DFT results

Calculations on the point defect Al_{Mg} in B1 magnesia (defects of charge +1 at 1×10²⁰ cm⁻³, 300 K, single-mode relaxation time approximation, no scattering by free electrons or holes) with HSE06 (partly with r²SCAN force constants) + T-matrix and Boltzmann transport (remark: the same calculation in r2SCAN missed its lab check on dopants that give free carriers; the defect's scattering is probably a little low) yield a phonon frequency f_50 at 50% of the accumulated κph of 6.1 THz and a phonon mean free path ℓ at which the normalised accumulated κ is 50% of 40 nm.
With PBEsol (partly with r²SCAN force constants) + T-matrix and Boltzmann transport, we obtain for the point defect Hf_{B} in boron nitride [F-43m, No. 216] (defects of charge +1 at 1×10²⁰ cm⁻³, 300 K, single-mode relaxation time approximation, no scattering by free electrons or holes) (remark: the same calculation in r2SCAN missed its lab check on dopants that give free carriers; the defect's scattering is probably a little low; from a small supercell, whose images affect the defect strongly) a phonon frequency f_50 at 50% of the accumulated κph of 13 THz and a phonon mean free path ℓ at which the normalised accumulated κ is 50% of 65 nm.
Calculations on the point defect Fe_{i} in 3C-carborundum [F-43m, No. 216] (defects of charge +2 at 1×10²⁰ cm⁻³, 300 K, single-mode relaxation time approximation, no scattering by free electrons or holes) with PBEsol (partly with r²SCAN force constants) + T-matrix and Boltzmann transport (remark: the same calculation in r2SCAN missed its lab check on dopants that give free carriers; the defect's scattering is probably a little low; may not be converged in the phonon mesh) yield a phonon frequency f_50 at 50% of the accumulated κph of 3.3 THz and a phonon mean free path ℓ at which the normalised accumulated κ is 50% of 740 nm.
With PBEsol (partly with r²SCAN force constants) + T-matrix and Boltzmann transport, we obtain for the point defect P_{i} in sapphire (aluminium oxide) (defects of charge +3 at 1×10²⁰ cm⁻³, 300 K, single-mode relaxation time approximation, no scattering by free electrons or holes) (remark: the same calculation in r2SCAN missed its lab check on dopants that give free carriers; the defect's scattering is probably a little low) a phonon frequency f_50 at 50% of the accumulated κph of 3.7 THz and a phonon mean free path ℓ at which the normalised accumulated κ is 50% of 70 nm.
Calculations on the point defect P_{Ga} in monoclinic gallia (tetrahedral Ga site, +2 charge state, free-carrier scattering neglected, defect concentration 1 × 10²⁰ cm⁻³, T = 300 K, RTA) with r²SCAN + T-matrix and Boltzmann transport (remark: this method missed its lab check on dopants that give free carriers; the defect's scattering is probably a little low) yield a phonon frequency f_50 at 50% of the accumulated κph of 2.1 THz and a phonon mean free path ℓ at which the normalised accumulated κ is 50% of 92 nm.
With PBEsol (partly with r²SCAN force constants) + T-matrix and Boltzmann transport, we obtain for the point defect P_{N} in wurtzite indium(III) nitride (neutral defects, 1 × 10²⁰ cm⁻³, 300 K, RTA) (remark: the same calculation in r2SCAN missed its lab check; the host's gap nearly or wholly closes in this functional) a phonon frequency f_50 at 50% of the accumulated κph of 1.9 THz and a phonon mean free path ℓ at which the normalised accumulated κ is 50% of 210 nm.
With PBEsol (partly with r²SCAN force constants) + T-matrix and Boltzmann transport, we obtain for the point defect Ni_{Ge} in zinc-blende GeSi (ordered structure, neutral defects at 1 × 10²⁰ cm⁻³, 300 K, RTA) (remark: the same calculation in r2SCAN missed its lab check; rough, as its electronic state depends on the k-points; the real, disordered material conducts heat much less well; the force constants are rough) a phonon frequency f_50 at 50% of the accumulated κph of 2.5 THz and a phonon mean free path ℓ at which the normalised accumulated κ is 50% of 76 nm.
Calculations on the point defect Fe_{In} in ZB indium(III) arsenide (charge state 0, 5 unpaired spins, defect concentration 1e20 cm⁻³, at 300 K in the relaxation time approximation) with r²SCAN + T-matrix and Boltzmann transport (remark: this method missed its lab check; leaves out scattering by the defect's spin or reorientation; the host's gap nearly or wholly closes in this functional) yield a phonon frequency f_50 at 50% of the accumulated κph of 1.0 THz and a phonon mean free path ℓ at which the normalised accumulated κ is 50% of 380 nm.
Calculations on S on O's site in ZnInGaO4 [R3m] (ordered model, (1 Ga + 3 Zn)-coordinated O site, neutral, 1e20 defects/cm³, 300 K, relaxation-time approximation) with HSE06 (partly with r²SCAN force constants) + T-matrix and Boltzmann transport (remark: the same calculation in r2SCAN missed its lab check; the real, disordered material conducts heat much less well) yield a phonon frequency f_50 at 50% of the accumulated κph of 1.6 THz and a phonon mean free path ℓ at which the normalised accumulated κ is 50% of 240 nm.
With HSE06 (partly with r²SCAN force constants) + T-matrix and Boltzmann transport, we obtain for Zr on Ga's site in zinc-blende GaAs [F-43m] (charge +1, no free-carrier scattering, 1e20 defects/cm³, 300 K, relaxation-time approximation) (remark: the same calculation in r2SCAN missed its lab check on dopants that give free carriers; the defect's scattering is probably a little low; from a small supercell, whose images affect the defect strongly) a phonon frequency f_50 at 50% of the accumulated κph of 1.5 THz and a phonon mean free path ℓ at which the normalised accumulated κ is 50% of 130 nm.
With PBEsol (partly with r²SCAN force constants) + T-matrix and Boltzmann transport, we obtain for the point defect Al_{Sn} in rutile stannic oxide [P42/mnm, No. 136] (defects of charge -1 at 1×10²⁰ cm⁻³, 300 K, single-mode relaxation time approximation, no scattering by free electrons or holes) (remark: the same calculation in r2SCAN missed its lab check on dopants that give free carriers; the defect's scattering is probably a little low) a phonon frequency f_50 at 50% of the accumulated κph of 2.7 THz and a phonon mean free path ℓ at which the normalised accumulated κ is 50% of 66 nm.
Calculations on Sb on Al's site in wurtzite AlN [P63mc] (neutral, 1e20 defects/cm³, 300 K, relaxation-time approximation) with r²SCAN + T-matrix and Boltzmann transport (remark: this method missed its lab check) yield a phonon frequency f_50 at 50% of the accumulated κph of 6.6 THz and a phonon mean free path ℓ at which the normalised accumulated κ is 50% of 48 nm.
Calculations on the point defect Fe_{i} in diamond-cubic germanium (defect density 1e20 cm-3, +1 charge state, 3 unpaired spins, 300 K, BTE-RTA, electron-phonon scattering not included) with r²SCAN + T-matrix and Boltzmann transport (remark: this method missed its lab check on dopants that give free carriers; leaves out scattering by the defect's spin or reorientation; rough, as its electronic state depends on the k-points; rough, as an atom is too loosely held to be harmonic) yield a phonon frequency f_50 at 50% of the accumulated κph of 1.6 THz and a phonon mean free path ℓ at which the normalised accumulated κ is 50% of 140 nm.
With PBEsol (partly with r²SCAN force constants) + T-matrix and Boltzmann transport, we obtain for the point defect Si_{As} in zinc-blende aluminium arsenide (defects of charge -1 at 1×10²⁰ cm⁻³, 300 K, single-mode relaxation time approximation, no scattering by free electrons or holes) (remark: the same calculation in r2SCAN missed its lab check on dopants that give free carriers; the defect's scattering is probably a little low) a phonon frequency f_50 at 50% of the accumulated κph of 1.7 THz and a phonon mean free path ℓ at which the normalised accumulated κ is 50% of 340 nm.
Calculations on the point defect K_{Ga} in wurtzite gallium(III) nitride (defects of charge -2 at 1×10²⁰ cm⁻³, 300 K, single-mode relaxation time approximation, no scattering by free electrons or holes) with PBEsol (partly with r²SCAN force constants) + T-matrix and Boltzmann transport (remark: the same calculation in r2SCAN missed its lab check on dopants that give free carriers; the defect's scattering is probably a little low) yield a phonon frequency f_50 at 50% of the accumulated κph of 2.0 THz and a phonon mean free path ℓ at which the normalised accumulated κ is 50% of 530 nm.
Calculations on the point defect Al_{Ga} in cubic gallium(III) phosphide (neutral defects, 1 × 10²⁰ cm⁻³, 300 K, RTA) with HSE06 (partly with r²SCAN force constants) + T-matrix and Boltzmann transport (remark: the same calculation in r2SCAN missed its lab check) yield a phonon frequency f_50 at 50% of the accumulated κph of 1.9 THz and a phonon mean free path ℓ at which the normalised accumulated κ is 50% of 780 nm.